Y₂CI₂ (R3̄m) by rVV10 (remark: without LO-TO splitting) → ω_max(Γ) 451 cm-1
CuSbSe (Pmn2₁) by HSE03 → calculated E_g 0.00 eV
Sb₅Se₅S₂ (C2/m), (100) surface, 13.1 Å thick film by HSEsol (remark: doubtful) → vacuum work function 4.41 eV
HfTi₄C₂N₃ (R3m), Sn on the Ti site (site 3 of 4), on 1 of 16 sublattice sites by LDA → D(E) averaged from about 0.4 eV below to about 0.4 eV above E_F 0.340 states/eV per atom
Au5Ag2Al (Pbam), (100) surface, 11.2 Å film by EAM (force field) → surface energy γ 1.23 J/m²
Pb₃Hg₃SeTe₄S (Cm) by r²SCAN → m_e* 0.25 m0
Au₃Ag₃In₂ (P3m1), (112̄0) surface, 4.4 Å thick film by HSE06 (remark: doubtful) → D(E) averaged from about 0.2 eV below to about 0.2 eV above E_F 0.345 states/eV per atom
A15 V₃Ge (Pm3̄n), Mg on the Ge site, on 1 of 8 sublattice sites by r²SCAN → lattice constant a 4.756 Å, mean dopant-site bond length (CN = 12) 2.733 Å, change in cell volume per atom 1.250 %
Pt₂PdTe₆, (112̄0) surface slab, ~10 Å thick ({10-10} of the parent hexagonal lattice), outermost Te replaced by S by PBEsol → D(E) averaged from about 0.2 eV below to about 0.2 eV above E_F 0.609 states/eV per atom
NdCo2As2 (I4/mmm), (101) surface, 7.4 Å film by PBEsol → average nearest-neighbor distance ⟨d_NN⟩ 2.401 Å, slab thickness d between the centres of the outermost atoms 6.406 Å, separation of the closest pair of atoms 2.220 Å
Ba2CdZnO2S2 (P3m1) by PBEsol+D3(BJ) → m_e* 0.24 m0
SrCo₃Ge₂ (P6/mmm), Pd on the Co site, on 1 of 18 sublattice sites by PBEsol → D(E) averaged from about 0.4 eV below to about 0.4 eV above E_F 0.891 states/eV per atom
stannite Cu₂HgGeS₄, Ti on the Hg site, on 1 of 5 sublattice sites by r2SCAN+D3(BJ)-ATM → substitutional energy -1.62 eV
Ta₃Mo₄ (I4/mmm), (001) surface, 11.2 Å thick film by r²SCAN → vacuum work function 3.82 eV
fluorite-type PtSn₂, Pb on the Pt site, on 1 of 8 sublattice sites by OFR2 (remark: doubtful) → D(E) averaged from about 0.4 eV below to about 0.4 eV above E_F 0.502 states/eV per atom
Cd₄Zn₂S₃Te₃ (P3m1), neutral Cd self-interstitial, 36-atom simulation cell, with respect to the elemental phases by TM (remark: doubtful: it includes the strain energy of another functional's geometry) → energy of formation 1.64 eV